DFT results

When the aqueous [WO2(C4H3O6)(OH)(H2O)]²⁻ ion (distorted octahedral, singlet, ligand bound by 1 alcohol O and 1 carboxyl O, protonated at alcohol O; ligand, in any protonation state: L-tartrate) is calculated with ωB97M-V/SMD//B3LYP-D4 with no outer waters, the HOMO energy is -9.692 eV, the LUMO energy (may be a diffuse state) is 0.872 eV, the continuum solvation energy is -770.5 kJ/mol and the dipole moment (about the center of mass) is 12.61 D.
When the reaction Li* + F* + SiCl4(g) → LiCl* + SiFCl3(g) at a top Li atom (originally bonded to 5 F) on LiF(100) (1.18 nm^2 surface supercell) is calculated with RPBE//r2SCAN+rVV10 (remark: not checked against measurements), the reaction energy of the ligand's uptake is -0.01 eV.